clean Cu2O(111), surface Cu atom (bonded to O, and to 2 C of the adsorbate; 0.4 Å below the adsorbate-free surface's top heavy atom) beside intact adsorbed Ru(EtCp)2, 0.81 nm⁻² coverage
functional: PBEsol ΔSCF on r2SCAN+rVV10 geometries
remark: its lab check passed, but had no case like this; another termination may be more stable; the surface is metastable, as it has a lower form; its calibration, in a metal, may not carry over; less sure for a transition metal in a compound
Cu 2p3/2 core-level binding energy (CLBE, from the surface's pre-adsorption vacuum level, aligned to one measured peak): 937.88 eV

bare Cu(100), surface Cu atom (bonded to 8 Cu, and to 2 C of the adsorbate; 0.2 Å above the adsorbate-free surface's top heavy atom) beside intact adsorbed C2H4, coverage 0.99 per nm²
functional: RPBE ΔSCF on r2SCAN+rVV10 geometries
Cu 2p3/2 binding energy (referenced to the Fermi level, calibrated to one measured line): 932.88 eV
Cu 2p3/2 binding energy shift relative to the substrate peak: 0.07 eV

hydroxylated α-Al2O3(0001) termination with 15.3 μ-OH/nm², Cu atom (in C8H17Cu2N2; bonded to N and Cu, and to O of the surface; one of 2 alike) of the adsorbed product of the step O-H* + [Cu(iPr-amd)]2 → O-Cu2(iPr-amd)* + HiPr-amd (iPr-amd = N,N'-diisopropylacetamidinato), 0.73 nm⁻² coverage
functional: r2SCAN ΔSCF on r2SCAN+rVV10 geometries
remark: its lab check passed, but had no case like this; its calibration, in a metal, may not carry over; the product may have lower forms; less sure for a transition metal in a compound
Cu 2p3/2 core-level binding energy (CLBE, from the surface's pre-adsorption vacuum level, aligned to one measured peak): 936.63 eV